First-principles data

Mo(NH₃)F₅* → Mo(NH₃)F₄* + F* on the Mo/N-terminated β-Mo₂N(001) surface / optB88-vdW//rev-vdW-DF2 (remark: this method puts whole depositions too far uphill) / reaction energy E_rxn, non-interacting separate adsorbates: -1.76 eV
reaction CHCHCHO* + O* → CHCHCO* + OH* on the Cu(111) surface / rev-vdW-DF2 (remark: not checked against measurements) / reaction energy E_rxn, non-interacting separate adsorbates: -0.07 eV
elementary step SiCl₂F₂* + * → SiClF₂* + Cl* on CoSi₂(111) with Si termination / rev-vdW-DF2 (remark: not checked against measurements) / reaction energy E_rxn, non-interacting separate adsorbates: -0.78 eV
Si(111) with every top Si atom bearing a single Cl, etch step Cl(g) → Cl (on the site's own Si), with the surface's Si-Si and Si-Si (the named bond) parted (the first reaction of Cl• near the Si-Si back bond of (*Si)2SiCl2; once the site has reacted with 1 Cl2), 1.15 nm² cell / rev-vdW-DF2//r²SCAN+rVV10 (remark: not checked against measurements; an adsorbed atom starts beneath the surface; includes the strain of a crowded layer; its electronic state is in doubt; without the halogen atom's spin-orbit coupling) / reaction energy relative to the separated reactants: -2.65 eV
decomposition of adsorbed Al(CH₂CHCH₂)I₂ to adsorbed AlI₂ and adsorbed CH₂CHCH₂ on Al/Co-terminated CoAl(110) / optB88-vdW//rev-vdW-DF2 (remark: this method puts whole depositions too far uphill; an adsorbate has partly split; close to its periodic image, so may depend on the cell's size; a bond is so stretched that an adsorbate may be little more than its pieces) / reaction energy E_rxn, non-interacting separate adsorbates: -0.55 eV
Cl transfer from adsorbed SiCl₂I₂ to the Mo/Si-terminated tetragonal MoSi₂(110) surface to give SiClI₂* and Cl* / RPBE//rev-vdW-DF2 (remark: not checked against measurements) / reaction energy E_rxn, non-interacting separate adsorbates: -0.77 eV
the reaction BH3* + F* → BH2* + HF* on Ir(211) / r²SCAN+rVV10//rev-vdW-DF2 (remark: not checked against measurements) / reaction energy E_rxn, non-interacting separate adsorbates: 0.13 eV
bare Ru(0001) surface, reaction HfCl4 → HfCl3* + Cl* at a full inhibitor layer of C6H6 (bound by C6H6 → C6H6*; 2.5 per nm²), less one molecule per cell,, 1.57 nm² cell / r²SCAN+rVV10 (remark: not checked against measurements; the inhibitors move aside, over an unknown barrier) / reaction energy to the adsorbed products, relative to the separated reactants: -2.34 eV
bare Mo(110), reaction TiCl3* → TiCl2* + Cl* (further dissociation; following TiCl4 → TiCl3* + Cl*; the grafted Ti is bonded to three Mo of the surface), 1.12 nm² cell / RPBE//r²SCAN+rVV10 (remark: not checked against measurements) / reaction energy ΔE: -0.01 eV / reaction energy to the product, at the best site found: -0.23 eV
amorphous MoO3 with 4.1 OH per nm² (a model of molybdenum's native oxide), reaction [C6H6N]* + HfCl4 → Cl* + [C6H6N]HfCl3 at a full inhibitor layer of aniline (bound by aniline + OH* → C6H6N* + H2O; 2.7 per nm²), less one molecule per cell,, 1.46 nm² cell / rev-vdW-DF2//r²SCAN+rVV10 (remark: not checked against measurements; a structure isn't fully relaxed; one patch of a glass that a learned potential made) / reaction energy to the fully separated products, referenced to the separated reactants: 0.97 eV
bare Ge(100)-p(2×2), buckled-dimer reconstruction, reaction MoO2Cl* → MoO2* + Cl* (further dissociation; following MoO2Cl2 → MoO2Cl* + Cl*; the grafted Mo is bonded to three Ge of the surface), 1.28 nm² cell / r²SCAN+rVV10 (remark: not checked against measurements) / reaction energy ΔE: 0.59 eV
decomposition of chemisorbed or physisorbed CH₂CH to surface-bound CH₂C and H on Al/Ni-terminated NiAl(110) / optB88-vdW//rev-vdW-DF2 (remark: not checked against measurements) / reaction energy E_rxn, non-interacting separate adsorbates: 0.03 eV